amorphous Si0.61Al0.24Ca0.15O1.35N0.26 / r2SCAN+rVV10 (remark: a learned potential made the glass) / harmonic heat capacity (500 K) 0.953 J/(g K) / harmonic heat capacity (600 K) 1.01 J/(g K)